Simulation summary

[RPBE//r2SCAN+rVV10] (111)B-oriented GaAs with a clean 2×2 surface, neutral Te atom on As's site, in-plane supercell area 1.66 nm² (remark: r2SCAN+rVV10 missed its lab check): segregation energy from layer 5 to the adatom position, negative if favorable = -0.23 eV, surface segregation energy from the fifth atomic layer to a threefold site (negative if favourable) = -0.51 eV, total-energy difference E3 − E5 for segregation from the fifth to the third atomic layer = -0.03 eV